DFT results

With r²SCAN, we obtain for Nb migration by the vacancy mechanism in ZrB2 (P6/mmm) (on Zr's site, paired with a vacancy of Zr) (remark: not checked against measurements; may not be converged with the cell's size) a binding energy of the solute–vacancy pair (positive values mean binding) of 0.34 eV.
With optB86b-vdW on r2SCAN geometries, we obtain for silicon diffusion via vacancies in TaN (P-62m) (Ta-site substitutional–vacancy pair, vacancy also on the Ta site) (remark: not checked against measurements; may not be converged with the cell's size) a binding energy of the solute–vacancy pair (positive values mean binding) of -0.03 eV.
With PBEsol on r2SCAN geometries, we obtain for Ge migration by the vacancy mechanism in Ru2Al3 (I4/mmm) (on Al's site, paired with a vacancy of Al) (remark: not checked against measurements) a binding energy of the solute–vacancy pair (positive values mean binding) of 0.15 eV.
Calculations on beryllium diffusion via vacancies in V2AlC (P6_3/mmc) (Al-site substitutional–vacancy pair, vacancy also on the Al site) with RPBE on r2SCAN geometries (remark: not checked against measurements) yield a binding energy of the solute–vacancy pair (positive values mean binding) of -0.07 eV.
With RPBE on r2SCAN geometries, we obtain for platinum diffusion via vacancies in Mo3Si (Pm-3n) (Mo-site substitutional–vacancy pair, vacancy also on the Mo site) (remark: not checked against measurements) a binding energy of the solute–vacancy pair (positive values mean binding) of 1.21 eV.